First-principles data

Crystal, Symmetry, System, Theory, Remark, Result
MgCdBe₂S₄, P3m1, -, r²SCAN, -, bulk modulus 72 GPa
La₂Ir₃RhGe₄, P4̄m2, -, r2SCAN+rVV10, -, volume 18.6 Å³/atom
LiTiRhGe, F4̄3m, -, GGA-PBEsol, -, bulk modulus 157 GPa
wurtz-stannite AgCd₂GaS₄, -, -4.5% equibiaxial strain in (001), PBEsol+D3(BJ), -, mean electron mass 0.13 m_e
Cd₂Hg₂SeTe₃, Fmm2, -, Stillinger-Weber (force field), -, bulk modulus 45 GPa
Y₂InC, P6₃/mmc, -, HSE, -, bulk modulus 73 GPa
ZrPt₅Co₂, I4/mmm, -, r²SCAN, -, transverse speed of sound in a polycrystal 2.319 km/s; elastic Debye temperature 314.6 K
Ti3VCN, Amm2, -, vdW-DF2, -, density of states within about 0.2 eV of the Fermi level 0.510 states/eV per atom
C₈H₁₀FNO, P1̄, -, r2SCAN+D3(BJ), -, mean electron mass 2.94 m_e
C₁₀H₆Cl₂N₂S₂, P1̄, under an applied pressure of 1 GPa, optB88-vdW, -, mean electron mass 0.96 m_e
Pb₃Se₄, C2/m, -, PET-OMAD-S (machine-learned potential), without LO-TO splitting, top optical phonon 147 cm-1
Ti₂Ag₃, Cmcm, -, PET-OMat-S (machine-learned potential), -, energy of formation 0.05 eV/atom
Pd₅ZnBi, P4/mmm, "(001) biaxial strain, ε∥ = +3%, ε⊥ = 0", LDA, -, calculated band gap 0.00 eV
In₄GeO₄, Cmc2₁, -, GGA-PBEsol, -, volume 22.2 Å³/atom
Zr₂InN MAX phase, -, -0.8% equibiaxial strain in (0001), SevenNet-0 (machine-learned potential), -, "energy relative to the unstrained cell 0.730 meV/atom; mean in-plane stress, positive in tension -0.829 GPa"
Ga₂Al₂PSb₃, C2, cell parameters taken from Ga₂Al₂AsSb₃, HSE, -, calculated smallest direct gap 1.368 eV
ZnBe₂S₃, Cc, -, MS-PBEl, -, calculated smallest direct gap 3.837 eV
C₁₃H₁₀N₄O₅, C2, under an applied pressure of 0.5 GPa, HSE06+D3(BJ), -, calculated smallest direct gap 2.901 eV
C₁₀H₁₀Cl₂HgN₆O₂, P1̄, under an applied pressure of 1.5 GPa, HSE06+D3(BJ), -, calculated smallest direct gap 3.442 eV
Y₄BiSb₃, Cmmm, under an applied pressure of 4 GPa, HSE, -, calculated band gap 0.00 eV
Zr₅Se₈, R3̄m, -, GGA-PBEsol, -, energy of formation -1.41 eV/atom
MgSnBr₆, R3̄, -, DD-PBE0, -, calculated smallest direct gap 2.626 eV
Sc₄IrAg₂Zn, R3̄m, under an applied pressure of 8 GPa, OFR2, -, calculated band gap 0.00 eV
Nb₃MoAl₂B₂, P3m1, -, r²SCAN, -, volume 14.9 Å³/atom